Calculated properties

r²SCAN ΔSCF on r²SCAN+rVV10 geometries gives an N atom (in C12H31MoN4, which has no bond to the surface; bonded to C and Mo; one of 2 alike) of reacted Mo(NtBu)2(NMe2)2 (turned into C12H31MoN4 (with H from the slab, with no bond to the surface)) on Ru(0001) surface with a monolayer of hydrogen adsorbed at fcc hollow sites (adsorption density 0.63 nm⁻²) (remark: not checked against measurements; other products may be lower; a charge-transfer final state, so the main line may lie higher) a core-level N 1s binding-energy shift (relative to N bonded to C and Mo in gaseous Mo(NtBu)2(NMe2)2, after adding the adsorbate-free surface's work function) of 0.58 eV and a final-state (screening) part of the N 1s shift (relative to N bonded to C and Mo in gaseous Mo(NtBu)2(NMe2)2, after adding the adsorbate-free surface's work function) of -1.82 eV. PBEsol ΔSCF on r²SCAN+rVV10 geometries predicts that a Cl atom (bonded to P, and to Ni of the surface; one of 2 alike) of intact adsorbed PCl3 on bare NiSi(010), in the setting Pnma, whose b is the shortest axis (coverage 0.89 per nm²) (remark: not checked against measurements; the thin slab distorts; the surface is metastable, as it has a lower form; at best metastable, as a reacted form is lower) has a BE(Cl 2p3/2) + Φ(adsorbate-free surface) − BE(Cl 2p3/2, Cl bonded to P in PCl3 gas) of -3.22 eV. harmonic transition-state theory on r²SCAN+rVV10//rev-vdW-DF2 gives CH3CH2I* → CH3CHI* + H* on Mo(110) precovered with 10.7 O/nm² (1.12 nm² of surface per periodic cell) (remark: the same calculation in rev-vdW-DF2 missed its lab check on clean surfaces' barriers; the layer rearranges into a higher form than its reference, and a lower one may exist; an adsorbed state may be short-lived; the layer rearranges into a lower form than its reference; the layer has a lower arrangement that the search missed; further bonds break past the saddle) a log10 of the reverse rate constant in s⁻¹ at 300 °C, per site at unit coverages of 4.9. RPBE ΔSCF on r²SCAN+rVV10 geometries predicts that a Cl atom (bonded to Ta, and to Co of the surface; one of 2 alike) of intact adsorbed TaCl5 on pristine cobalt (0001) substrate (adsorption density 1.19 nm⁻²) (remark: its lab check passed, but had no case like this) has a Cl 2p3/2 binding energy (referenced to the Fermi level, calibrated to one measured line) of 198.81 eV. transition-state theory on HSE06-D3(BJ)//r²SCAN+rVV10 gives the etch step (*C)Si(OH)3 + H2O(g) → *CH + Si(OH)4(g) (H2O breaking the last Si-C back bond; once the site has reacted with 2 H2O) on 4H-SiC(0001), with one H on each top Si atom (0.98 nm² cell) (remark: r2SCAN+rVV10 missed its lab check on barriers; on the hexagonally stacked one of this polytype's two terraces) a log10 of the reaction rate per free site in s⁻¹ from the gas phase at 1 Torr and 25 °C of -18.3, a log10 of the reaction rate per free site in s⁻¹ from the gas phase at 1 Torr and 250 °C of -9.5, a log10 of the reaction rate per free site in s⁻¹ from the gas phase at 1 Torr and 600 °C of -4.8, a log10(k/s⁻¹) for barrier crossing from the adsorbed state at 25 °C of -15.7, a log10(k/s⁻¹) for barrier crossing from the adsorbed state at 250 °C of -3.7 and a log10(k/s⁻¹) for barrier crossing from the adsorbed state at 600 °C of 2.7. HSE06 on r²SCAN geometries predicts that an O vacancy with two H 3.0 Å away (charge +1; as H2; the missing O was bonded to 1 Ga and 2 Zn; the metals nearest to the vacant site are Ga at 1.8 Å, Zn at 2.6 Å, Zn at 2.8 Å, In at 3.1 Å and Ga at 3.7 Å) in amorphous InGaZnO4 of low density (4.75 g/cm³) (remark: not checked against measurements; a learned potential made the glass; the structure isn't a minimum in HSE06; this form is never the stable one in HSE06) has a standard deviation of the full EPR spectrum due to In, Ga and H hyperfine splittings of 121.3 mT, a square root of the second central moment of the full EPR spectrum due to In, Ga and H hyperfine interactions without the nucleus contributing most of 2.6 mT and a spin PR (fraction of the ~170-atom supercell) of 0.022. RPBE-D3//r²SCAN+rVV10 predicts that OH on the P-dimer-terminated InP(100)-(2×2) surface with one H on each dimer (adsorbed as the whole molecule, 0.72 per square nanometre) (remark: not checked against measurements; a bond of the surface opens) has an adsorption energy E_ads (negative = exothermic) of -2.33 eV. PBEsol predicts that the band of the scissor of NH2 bonded to Si (2 modes per cell) at the reacting site before the step N-H* + Hf(NEtMe)4 → N-Hf(NEtMe)3* + HNEtMe on 2×1-reconstructed (100) face of silicon with each row consisting of identically oriented NH2–Si–Si–H dimers (cell covering 1.2 square nanometres) (remark: not checked against measurements; rough, from few k-points) has an IR band intensity per simulation cell (sum over both field directions parallel to the surface) of 19 km/mol. B3LYP-D4/C-PCM with 12 explicit outer waters gives aqueous [Fe(C5H7O2)2(H2O)2]⁺ (octahedral, sextet, ligand bound by 4 carbonyl O; ligand, in any protonation state: acetylacetonate) a ⟨r(Fe–O_carbonyl)⟩ of 1.998 angstrom, a mean Fe–O(H2O) bond length of 2.099 angstrom, a number of hydrogen bonds donated to outer-sphere water molecules of 4 and a count of accepted hydrogen bonds from outer-sphere water of 4. rev-vdW-DF2 gives the Mo(PF3)6 adsorbate on a tetragonal MoSi2(112) slab with Si termination and a pre-existing Cl adlayer of 2.4 atoms nm⁻² (1.65 nm² of surface per periodic cell) a q_Bader(ads) of -0.10 e, a work function change upon adsorption, ΔΦ of -0.17 eV and a highest-frequency harmonic mode of the adsorbate of 911 cm-1. RPBE//r²SCAN+rVV10 gives the reaction H(surface) + 1/2 Cl2(g) → Cl(surface) + 1/2 H2(g) on Ge(111), H-capped at every top Ge atom, with Cl in place of 0.8 H per nm² (simulation cell with a 1.25 nm² cross-section parallel to the surface) (remark: r2SCAN+rVV10 missed its lab check on metals) a coverage-averaged reaction energy, 0 → this coverage of -1.49 eV. rev-vdW-DF2 with spin-orbit coupling gives an AbC–BccB-stacked parallel van der Waals heterobilayer of GaSe-type AlS on PtS2 (stacking order: bottom → top, anions: uppercase, in-plane lattices: strained to match) (remark: not checked against measurements) a VBM energy at 0.30 of the way from Γ to K, with the vacuum level above the slab set to zero of -6.085 eV, a VBM weight on layer 1 from the bottom of 65 %, a VBM weight on layer 2 from the bottom of 35 %, a CBM energy vs. the upper vacuum level (at 0.46 of Γ→M) of -4.647 eV, a layer-resolved CBM weight (layer 1, numbered bottom to top) of 98 % and a layer-resolved CBM weight (layer 2, numbered bottom to top) of 2 %. HSE06 on r²SCAN geometries gives an O atom (bonded to 1 Ga and 3 Zn; 2.59 Å from the defect) at an O vacancy holding one H (charge -1; as H on metal; the missing O was bonded to 4 Zn; nearest metals Zn at 1.6 Å, Zn at 1.7 Å, Zn at 1.7 Å, Zn at 2.2 Å and Zn at 3.5 Å) in non-crystalline Ga-Zn oxide of metal composition Ga:Zn = 1:5 (remark: such values missed their lab check; a learned potential made the glass; metals trap two of the electrons, and in HSE06 such forms are almost never as stable as charge +1) a nuclear quadrupole coupling constant C_Q of ¹⁷O of -3.22 MHz. r²SCAN ΔSCF on r²SCAN+rVV10 geometries predicts that a surface O atom (bonded to 3 La, and to In of the adsorbate; 0.8 Å below the adsorbate-free surface's top heavy atom) beside the adsorbed product of the step O-H* + InMe3 → O-InMe2* + CH4 on hydroxylated hexagonal La2O3(0001), with 10.0 OH per nm² (coverage 0.83 per nm²) (remark: its lab check passed, but had no case like this; one of several forms of this termination; the surface is metastable, as it has a lower form; the product may have lower forms; a little less sure, as it converged slowly) has a BE(O 1s) relative to E_vac of the surface prior to adsorption (single-line experimental calibration) of 532.64 eV. DD-r²SCAN predicts that a Zn-on-B substitution in c-BN (overall spin moment 2 μB when the defect charge is +1, 1 μB when it is 0) (remark: such values missed their lab check) has an E_em for electron capture at q = +1 (vertical, if radiative) of 5.83 eV, a vertical photoionization energy for electron emission from charge state 0 of 6.57 eV, a vertical luminescence energy for valence-band hole capture, initial defect charge 0 of 0.11 eV and a vertical excitation energy from the VBM to the defect level, initial charge state +1 of 0.85 eV. r²SCAN+rVV10 predicts that tetragonal (P4mm) KNbO3(001) sandwiched between short-circuited V(001) electrodes (16 cation planes thick, ending in NbO2 below and KO above, bcc V strained to fit the film, abrupt single-domain model, polarized away from the top interface, reached by spontaneous reversal from the opposite polarity) (remark: not checked against measurements; the electrode is strained by up to 5.8%) has a relative change in out-of-plane lattice spacing from bulk to film center at the same in-plane lattice of 0.3 %.